Calculated properties

Within r²SCAN, the point defect Mg_Ta in TaN (space group P6̄2m) (lowest-energy inequivalent site, rich limits bounded by the elemental phases or spontaneous vacancy formation, competing compounds not considered) (remark: not checked against measurements; may not be converged with the cell's size) is found to have a solution energy (Ta-rich, Mg from bulk Mg) of 0.47 eV and a solution energy (N-rich, Mg from bulk Mg) of -2.23 eV.
The point defect Rh_Si in WSi₂ (space group I4/mmm) (chemical potentials bounded by the elemental phases or spontaneous vacancy formation, competing compounds not considered) was studied in RPBE on r²SCAN geometries (remark: not checked against measurements; may not be converged with the cell's size), where its solution energy (W-rich, Rh from bulk Rh) equals 1.46 eV and its solution energy (Si-rich, Rh from bulk Rh) equals 1.91 eV.
Pt interstitial in hydrogenated amorphous silicon nitride (a-SiN:H, 20 at.% H) (charge state +2, E_F at midgap, averaged over the lowest-energy site of each cell) was studied in HSE06 on r²SCAN geometries (remark: not checked against measurements; the glass is a bond-switching model; the glass settled further in some cells; charge or spin leaves the guest in some cells; this method may prefer other sites), where its solution energy (against a free Pt atom) equals -1.67 eV.
N at a vacancy trap on the C sublattice of W₂C (space group P3̄1m) (lowest-energy C site, N coordinated by 6 W, vacancy formation energy included, N referenced to N₂ gas and C to the pure element) was studied in r²SCAN (remark: not checked against measurements), where its solution energy (without zero-point energy) equals -0.10 eV and its solution energy (with zero-point energy) equals -0.07 eV.
Within RPBE on r²SCAN geometries, the point defect Mg_Ti in Ti₃SiC₂ (space group P6₃/mmc) (most favorable crystallographically distinct site) (remark: not checked against measurements) is found to have a solution energy (against bulk Mg and bulk Ti) of 2.66 eV.
Within r²SCAN, an excess Zr atom in non-crystalline Ta₇₅Si₂₅ (relaxed from the largest voids, site-averaged) (remark: not checked against measurements; a learned potential made the glass) is found to have a solution energy (against bulk Zr) of 1.63 eV.
H at a vacancy trap on the Nb sublattice of Nb₄N₃ (space group I4/mmm) (most stable inequivalent Nb site, H coordinated by 5 Nb, vacancy formation included, μ_H from H₂ gas, μ_Nb from elemental Nb) was studied in RPBE on rescaled r²SCAN geometries (remark: not checked against measurements), where its solution energy (without zero-point energy) equals 0.84 eV and its solution energy (with zero-point energy from r2SCAN) equals 0.85 eV.
an excess Ru atom in non-crystalline Y₂O₃ (charge state -1, E_F at midgap, averaged over the lowest-energy site of each cell) was studied in DD-PBE0 on r²SCAN geometries (remark: not checked against measurements; a learned potential made the glass; charge or spin leaves the guest in some cells; an electronic state is unsure; the glass settled further in some cells), where its solution energy (against a free Ru atom) equals -0.42 eV.
The point defect Hf_Ta in Ta₂C (space group P3̄m1) was studied in r²SCAN (remark: not checked against measurements), where its solution energy (against bulk Hf and bulk Ta) equals -0.09 eV.
Within HSE06 on r²SCAN geometries, an extra Ni atom in amorphous silicon oxycarbide with 9% C and no H (charge +1, Fermi level at mid-gap, mean over cells' lowest sites) (remark: not checked against measurements; the glass is a bond-switching model) is found to have a solution energy (against a free Ni atom) of -1.94 eV.
Within RPBE on rescaled r²SCAN geometries, Ar at a vacancy trap on the Co sublattice of AlCo (space group Pm3̄m) (Ar surrounded by 8 Al and 6 Co, including the cost of creating the vacancy, relative to gas-phase Ar and pure elemental Co) (remark: not checked against measurements; run without spin, though r2SCAN would give the crystal moments) is found to have a solution energy (without zero-point energy) of 9.16 eV and a solution energy (with zero-point energy from r2SCAN) of 9.20 eV.
Within PBEsol on r²SCAN geometries, an excess Re atom in non-crystalline Ta₅₀C₂₅N₂₅ (relaxed from the largest voids, site-averaged) (remark: not checked against measurements; a learned potential made the glass; the glass settled further at some sites) is found to have a solution energy (against bulk Re) of 0.39 eV.
Within r²SCAN, sp²-bonded a-BN with one extra Mo atom (charge state q = 0, lowest-energy site per supercell, averaged over supercells) (remark: not checked against measurements; the glass is a bond-switching model; the glass settled further in some cells) is found to have a solution energy (against bulk Mo) of 2.78 eV and a solution energy (against a free Mo atom) of -2.83 eV.
Within RPBE on r²SCAN geometries, the point defect Cr_Ru in Al₃Ru₂ (space group I4/mmm) (chemical potentials bounded by the elemental phases or spontaneous vacancy formation, competing compounds not considered) (remark: not checked against measurements) is found to have a solution energy (Ru-rich, Cr from bulk Cr) of 1.35 eV and a solution energy (Al-rich, Cr from bulk Cr) of -0.33 eV.
Within r²SCAN+rVV10 on r²SCAN geometries, the Ca interstitial defect in hydrogenated amorphous silicon nitride with excess Si (SiN:H, 13 at.% H) (charge state q = 0, lowest-energy site per supercell, averaged over supercells) (remark: not checked against measurements; the glass is a bond-switching model) is found to have a solution energy (against bulk Ca) of -1.31 eV and a solution energy (against a free Ca atom) of -3.54 eV.
Within PBEsol on r²SCAN geometries, the point defect Fe_Si in RhSi (space group Pnma) (chemical potentials bounded by the elemental phases or spontaneous vacancy formation, competing compounds not considered) (remark: not checked against measurements) is found to have a solution energy (Rh-rich, Fe from bulk Fe) of 1.28 eV and a solution energy (Si-rich, Fe from bulk Fe) of 3.05 eV.
Within PBE0-D3(BJ) on r²SCAN+rVV10 geometries, one He atom in amorphous Ta3N5 (at one cell's lowest site, centred 2.82 Å from the nearest atom of the undisturbed glass, closest contact He to N 2.84 Å) (remark: not checked against measurements; a learned potential made the glass) is found to have a solution energy (from the free gas, negative if bound) of -0.02 eV.
Within r²SCAN on r²SCAN+rVV10 geometries, one CH4 molecule in a-As₂Se₃ (lowest-energy solute site in one amorphous cell, centred 2.72 Å from the nearest atom of the solute-free host, minimum solute–host separation r(H–Se) = 3.02 Å) (remark: not checked against measurements; a learned potential made the glass) is found to have a solution energy (from the free gas, negative if bound) of 0.02 eV.
Within r²SCAN, the point defect Bi_Ni in AlNi (space group Pm3̄m) (chemical potentials bounded by the elemental phases or spontaneous vacancy formation, competing compounds not considered) (remark: not checked against measurements; may not be converged with the cell's size) is found to have a solution energy (Ni-rich, Bi from bulk Bi) of 5.68 eV and a solution energy (Al-rich, Bi from bulk Bi) of 4.62 eV.
Within PBEsol on r²SCAN geometries, a single Co impurity atom in low-density glassy SiO₂ (charge state -1, E_F at midgap, averaged over the lowest-energy site of each cell) (remark: not checked against measurements; the glass is a bond-switching model) is found to have a solution energy (against bulk Co) of 5.87 eV and a solution energy (against a free Co atom) of 0.05 eV.
The point defect Ir_Ti in TiB₂ (space group P6/mmm) (chemical potentials bounded by the elemental phases or spontaneous vacancy formation, competing compounds not considered) was studied in RPBE on r²SCAN geometries (remark: not checked against measurements; may not be converged with the cell's size), where its solution energy (Ti-rich, Ir from bulk Ir) equals 4.90 eV and its solution energy (B-rich, Ir from bulk Ir) equals 1.80 eV.
an excess Co atom in non-crystalline Hf₂Si₂O₅N₂ (charge state -1, E_F at midgap, averaged over the lowest-energy site of each cell) was studied in DD-PBE0 on r²SCAN geometries (remark: not checked against measurements; a learned potential made the glass), where its solution energy (against a free Co atom) equals -0.32 eV.
Within PBEsol on r²SCAN geometries, Mg on Mo's site in Mo3Al (space group Pm-3n) (remark: not checked against measurements) is found to have a solution energy (against bulk Mg and bulk Mo) of 1.90 eV.
an excess B atom in non-crystalline Hf₄₁Si₁₁N₄₈ (relaxed from the largest voids, site-averaged) was studied in r²SCAN (remark: not checked against measurements; a learned potential made the glass), where its solution energy (against bulk B) equals 0.56 eV.
an excess In atom in non-crystalline Zr₂Al₂O₇ (charge state +3, E_F at midgap, averaged over the lowest-energy site of each cell) was studied in r²SCAN (remark: not checked against measurements; a learned potential made the glass), where its solution energy (against bulk In) equals 0.50 eV and its solution energy (against a free In atom) equals -1.89 eV.
Within RPBE on rescaled r²SCAN geometries, P at a vacancy trap on the Ti sublattice of TiC (space group Fm3̄m) (P (4 C neighbours), off-lattice host C, energy incl. vacancy formation, P delivered from PH₃ with H₂ released, μ_Ti = pure Ti) (remark: not checked against measurements) is found to have a solution energy (without zero-point energy) of 4.71 eV and a solution energy (with zero-point energy from r2SCAN) of 4.57 eV.
The point defect Oᵢ in NiSi₂ (space group Fm3̄m) (lowest-energy site, O coordinated by 2 Si and 1 Ni, O from H₂O with H₂ as by-product) was studied in r²SCAN (remark: not checked against measurements), where its solution energy (without zero-point energy) equals 1.48 eV and its solution energy (with zero-point energy) equals 1.27 eV.
Within RPBE on r²SCAN geometries, Zn on Os's site in OsAl (space group Pm-3m) (remark: not checked against measurements) is found to have a solution energy (against bulk Zn and bulk Os) of 0.38 eV.
One Ar atom in a-Na₂Si₂O₅ (lowest-energy solute site in one amorphous cell, centred 2.26 Å from the nearest atom of the solute-free host, minimum solute–host separation r(Ar–Na) = 2.73 Å) was studied in r²SCAN+rVV10 (remark: not checked against measurements; a learned potential made the glass; bonds of the glass change), where its solution energy (from the free gas, negative if bound) equals 0.03 eV and its zero-point correction to the solution energy equals 0.02 eV.
The point defect Mn_W in W (space group Pm3̄n) (most favorable crystallographically distinct site) was studied in PBEsol on r²SCAN geometries (remark: not checked against measurements), where its solution energy (against bulk Mn) equals 0.20 eV.
Within DD-PBE0 on r²SCAN geometries, an excess Fe atom in non-crystalline Si₃N₄ (charge state +3, E_F at midgap, averaged over the lowest-energy site of each cell) (remark: not checked against measurements; a learned potential made the glass; charge or spin leaves the guest in some cells; the guest binds to a flaw of the glass in some cells) is found to have a solution energy (against a free Fe atom) of -0.32 eV.
Within r²SCAN on r²SCAN+rVV10 geometries, one N2 molecule in amorphous SiOₓ with x = 1.75 (modelled as Si40O70) (at one cell's lowest site, centred 3.39 Å from the nearest atom of the undisturbed glass, closest contact N to O 3.22 Å) (remark: not checked against measurements; the glass is a bond-switching model) is found to have a solution energy (from the free gas, negative if bound) of -0.10 eV.